Simulation summary

Calculations on LaNi3Cu2 [P6/mmm, #191] with TM yield a density of states within about 0.4 eV of the Fermi level of 0.686 states/eV per atom.

With r2SCAN+SOC, we obtain for the neutral zinc self-interstitial in La2PdZn4Ga3 [P-4m2, #115] (30-atom cell) a density of states within about 0.4 eV of the Fermi level of 0.392 states/eV per atom.

Calculations on copper-site gold in Mg6Pd2Cu [P-3m1, #164] (1 in 4) with GGA-PBEsol yield a density of states within about 0.4 eV of the Fermi level of 0.329 states/eV per atom.

Calculations on Hf substituting for In (7-fold site) in Pd3In7 [Im-3m] (1 in 28) with HSE06 hybrid DFT yield a density of states within about 0.4 eV of the Fermi level of 0.210 states/eV per atom.

With GGA-PBEsol, we obtain for Ba2Au4AlGe3 [P-4m2, #115] a density of states within about 0.4 eV of the Fermi level of 0.444 states/eV per atom, a shear modulus (Hill average) of 33.42 GPa, a Young's modulus (Hill average) of 87.69 GPa, an elastic constant C11 of 129.4 GPa, an elastic constant C12 of 37.23 GPa and an elastic constant C13 of 64.29 GPa.

Calculations on a neutral oxygen-site vacancy in SrRuO3 [R-3c, #167] (30-atom cell) with GGA-PBEsol (remark: doubtful) yield a density of states within about 0.4 eV of the Fermi level of 0.652 states/eV per atom, a spin polarisation near the Fermi level of -1.84 %, a net spin moment of the cell of 2.843 μB and a largest spin moment on one atom of 0.755 μB.

Calculations on germanium-site gallium in Cr3Ge [Pm-3n, #223] (12.5% Ga) with HSE06 hybrid DFT yield a density of states within about 0.4 eV of the Fermi level of 0.528 states/eV per atom.

With r2SCAN meta-GGA, we obtain for Mo3Ir [Pm-3n, #223] a density of states within about 0.4 eV of the Fermi level of 1.009 states/eV per atom.

With DFT-LDA, we obtain for a neutral zirconium-site vacancy in HfZrSe2Te2 [P-3m1, #164] (48-atom cell) (remark: doubtful: the cell, or its vacuum, may be too small for this result) a density of states within about 0.4 eV of the Fermi level of 0.264 states/eV per atom.

With optB88-vdW, we obtain for Ti2NbSi2 [P4/mbm, #127] a density of states within about 0.4 eV of the Fermi level of 0.538 states/eV per atom.

With HSE12, we obtain for Ti substituting for Zr in MgZr2As2 [P4/mbm] (1 in 12) a density of states within about 0.4 eV of the Fermi level of 0.239 states/eV per atom.

With HISS, we obtain for a neutral palladium-site vacancy in Mg5PdZn2 [Fmmm, #69] (32-atom cell) a density of states within about 0.4 eV of the Fermi level of 0.267 states/eV per atom.

Calculations on Sn substituting for Si in Sr3Al2Si2 [Immm] (10% Sn) with HSE06 hybrid DFT yield a density of states within about 0.4 eV of the Fermi level of 0.245 states/eV per atom.

With r2SCAN meta-GGA, we obtain for platinum-site silver in PtPdCuSn [I-4m2, #119] (1 in 8) a density of states within about 0.4 eV of the Fermi level of 0.385 states/eV per atom.

Calculations on Sn substituting for In in Mg7In [Fm-3m] (1 in 8) with GGA-PBEsol yield a density of states within about 0.4 eV of the Fermi level of 0.417 states/eV per atom.

With optPBE-vdW, we obtain for AuCuAl [Ama2] (remark: doubtful) a density of states within about 0.4 eV of the Fermi level of 0.258 states/eV per atom.

Calculations on nitrogen-site carbon (site 3 of 4) in ordered Zr0.375Ti0.625N [R-3m, #166] (12.5% C) with DFT-LDA yield a density of states within about 0.4 eV of the Fermi level of 0.367 states/eV per atom.

With r2SCAN meta-GGA, we obtain for Mg2MnIr5B2 [P4/mbm] (remark: not the ground state) a density of states within about 0.4 eV of the Fermi level of 0.357 states/eV per atom, a spin polarisation near the Fermi level of 23.18 % and a largest spin moment on one atom of 3.496 μB.

With TASK, we obtain for Co substituting for Ni in Pd2Ni2GeSi [P4mm] (1 in 8) a density of states within about 0.4 eV of the Fermi level of 0.172 states/eV per atom.

Calculations on indium-site cadmium in Zr4InGe [P4/mcc, #124] (25% Cd) with DFT-LDA yield a density of states within about 0.4 eV of the Fermi level of 0.958 states/eV per atom.

Calculations on a neutral barium-site vacancy in Ba2CaIn2Sb4 [C2/m, #12] (36-atom cell) with r2SCAN meta-GGA yield a density of states within about 0.4 eV of the Fermi level of 0.182 states/eV per atom.

With rev-vdW-DF2, we obtain for palladium-site cadmium in LaPd2Ge [Pnma, #62] (1 in 16) a density of states within about 0.4 eV of the Fermi level of 0.455 states/eV per atom.

With SCAN, we obtain for Ba2Mg3Al [R-3m] a density of states within about 0.4 eV of the Fermi level of 0.773 states/eV per atom.

With r2SCAN meta-GGA, we obtain for a neutral carbon-site vacancy (site 2 of 3) in monoclinic V6C5 [C2/m, #12] (33-atom cell) a density of states within about 0.4 eV of the Fermi level of 0.527 states/eV per atom.